Computed values

| Crystal | Symmetry | System | Functional | Remark | Result |
|---|---|---|---|---|---|
| B2 AlNi | - | substitutional iridium impurity at the aluminum site, 1 in 16 | HSE06 | - | electronic density of states near the Fermi level (within about 0.4 eV) 0.265 states/eV per atom |
| VRu2Zn | P4/mmm | neutral V vacancy, 32-atom cell | r²SCAN | - | electronic density of states near the Fermi level (within about 0.4 eV) 0.800 states/eV per atom |
| GaNi₄Sc | F-43m, no. 216 | neutral vacant nickel site, 24-atom cell | MN12-L | - | electronic density of states near the Fermi level (within about 0.4 eV) 0.716 states/eV per atom |
| Hf2Si | I4/mcm | Na substituting for Hf, 1 in 16 | r²SCAN | - | electronic density of states near the Fermi level (within about 0.4 eV) 0.565 states/eV per atom |
| Mo3ReS6Te2 | Pmm2 | - | LDA | - | electronic density of states near the Fermi level (within about 0.4 eV) 0.252 states/eV per atom |
| ZrTiTe4 | P2/m | - | PBEsol+SOC | - | electronic density of states near the Fermi level (within about 0.4 eV) 0.498 states/eV per atom |
| Sn₄Au₃Ba₂Ge | P-4m2, no. 115 | neutral vacant tin site (site 1 of 3), 30-atom cell | HSE06 | - | electronic density of states near the Fermi level (within about 0.4 eV) 0.336 states/eV per atom |
| Nb₅Ta₂ | I4/mmm, no. 139 | neutral vacant tantalum site, 35-atom cell | LDA | - | electronic density of states near the Fermi level (within about 0.4 eV) 1.352 states/eV per atom |
| Zn₃AgAu₄Ba₂ | C222, no. 21 | - | r²SCAN | - | electronic density of states near the Fermi level (within about 0.4 eV) 0.393 states/eV per atom |
| TiVO4 | Pmma | - | r2SCAN+D3(BJ)-ATM | doubtful: the average over energy may be far from the value at the Fermi level itself, and can even change the other way | electronic density of states near the Fermi level (within about 0.4 eV) 0.231 states/eV per atom |
| RhSb₃S₈ | R-3m, no. 166 | - | LAK | - | electronic density of states near the Fermi level (within about 0.4 eV) 0.399 states/eV per atom |
| NiCuCoMn | Pmmm, no. 47 | - | BEEF-vdW | - | electronic density of states near the Fermi level (within about 0.4 eV) 0.963 states/eV per atom; DOS spin polarization near E_F -36.77 %; maximum site-projected spin moment 3.372 Bohr magnetons |
| 1T-HfTe2 | P-3m1 | Mg substituting for Hf, 1 in 9 | r2SCAN+rVV10 | - | electronic density of states near the Fermi level (within about 0.4 eV) 0.278 states/eV per atom |
| Sn₄NbS₈Se₂ | P-3m1, no. 164 | substitutional lead impurity at the tin site (next to 3 S and 3 Se), 1 in 16 | SG4 | - | electronic density of states near the Fermi level (within about 0.4 eV) 0.205 states/eV per atom |
| Al₄Pd₃Ir | R3, no. 146 | substitutional platinum impurity at the iridium site, 1 in 4 | MS-PBEl | - | electronic density of states near the Fermi level (within about 0.4 eV) 0.358 states/eV per atom |
| B2 CuPd | Pm-3m, no. 221 | - | r²SCAN | - | electronic density of states near the Fermi level (within about 0.4 eV) 0.986 states/eV per atom |
| Y₂NO | R-3m, no. 166 | - | r2SCAN+D3(BJ)-ATM | - | electronic density of states near the Fermi level (within about 0.4 eV) 0.241 states/eV per atom |
| CoMnGe | P6₃/mmc, no. 194 | substitutional rhodium impurity at the cobalt site, 1 in 12 | optPBE-vdW | - | electronic density of states near the Fermi level (within about 0.4 eV) 0.779 states/eV per atom; DOS spin polarization near E_F -12.04 %; net magnetic moment of the simulation cell (spin only) 34.97 Bohr magnetons; maximum site-projected spin moment 2.599 Bohr magnetons |
| Ti2WMoS8 | Imm2 | neutral S vacancy (site 1 of 4), 24-atom cell | GFN1-xTB (tight binding) | doubtful: the average over energy may be far from the value at the Fermi level itself, and can even change the other way | electronic density of states near the Fermi level (within about 0.4 eV) 0.530 states/eV per atom |
| Ru₃HfSc₂ | P-3m1, no. 164 | substitutional copper impurity at the ruthenium site (next to 1 Hf and 7 Sc), 1 in 18 | HSE06 | - | electronic density of states near the Fermi level (within about 0.4 eV) 0.388 states/eV per atom |
| PtCu3Zn4 | Pmma | neutral Zn-on-Pt antisite, 32-atom cell | HISS | - | electronic density of states near the Fermi level (within about 0.4 eV) 0.215 states/eV per atom |
| 1T-PtSe₂ | P-3m1, no. 164 | - | HSE06 | - | electronic density of states near the Fermi level (within about 0.4 eV) 0.128 states/eV per atom |
| Al₃Mg₂B₁₀ | P6/mmm, no. 191 | substitutional silver impurity at the magnesium site, 12.5% Ag | TASK | doubtful: differences from other cells or methods may come from unequal k-meshes, smearings or other settings | electronic density of states near the Fermi level (within about 0.4 eV) 0.097 states/eV per atom |
| ZrHfSe₂Te₂ | P3m1, no. 156 | neutral tellurium on the selenium site (site 2 of 4), 48-atom cell | HSE06+D3(BJ) | - | electronic density of states near the Fermi level (within about 0.4 eV) 0.132 states/eV per atom |